## β-Si3N4, C-H pair (C_Si–H_i), net spin moment: 1 μB for charge 0, 0 μB for charge -1, metastable defect configuration for charge 0
r2SCAN meta-GGA results
remark: it has rearranged away from the named sites; one charge is never the lowest (negative U); this method missed its lab check
E(0/-1) - E_VBM: 1.20 eV
E_CBM - E(0/-1): 3.79 eV

## diamond cubic Si [Fd-3m], S-vacancy complex (S_Si–V_Si), charge +1, spin 1/2, about Cs symmetry, nucleus: S with 3 Si at 2.31 to 2.32 Å, part of the defect, 4.03 Å from the atom with the most spin
DD-PBE0 on HSE06 geometries results
quadrupole coupling constant (QCC) eQV_zz/h for sulfur-33: 22.8 MHz
∫(ρ↑ − ρ↓) dV over the atom's Voronoi cell: 0.008 electrons

## Cu(100) surface carrying 11.8 adsorbed nitrogen atoms per nm², with no termination before adsorption, reaction NH3(g) → N(surface) + 3/2 H2(g), 1.01 nm² supercell
rev-vdW-DF2//r²SCAN+rVV10 results
remark: r2SCAN+rVV10 missed its lab check; the slab may be too thin
mean differential reaction energy over the range from zero to this coverage: 1.68 eV

## non-crystalline SiO2 with 4.1 surface OH groups per square nanometer, RuO4 adsorbed on a full inhibitor layer of (dimethylamino)trimethylsilane (bound by SiMe3(NMe2) + H* → SiC3H9* + C2H7N; 2.8 per nm²), surface cell area 1.45 nm²
r²SCAN+rVV10 results
remark: not checked against measurements; one patch of a glass that a learned potential made; the slab has a lower form
E_ads of the molecule (negative = bound): -0.45 eV